Formula & System & Method & Remark & Leaving-group distance d(Si–O_lg) at the attacked Si [Å] & Internuclear distance r between the attacked silicon and the nitrogen of the attacking molecule [Å] & Distance d(N–H) between the molecule's N and the H being transferred [Å] & Distance between the leaving-group oxygen and the transferring hydrogen [Å] \\
\hline
Zn$_{2}$SiO$_{4}$ with an amorphous structure & reaction Si-O + NH3 → Si-NH2 + H-O of one molecule with one Si-O bond, at one 1.65 Å bond picked for a low product, with the attacked Si bonded to 4 O, and the leaving O to 1 Si and 2 Zn at angles of 119° and 123° to the bond, in the product & r2SCAN+rVV10 & a learned potential made the glass; other bonds change too & 3.71 & 1.75 & 3.28 & 0.98 \\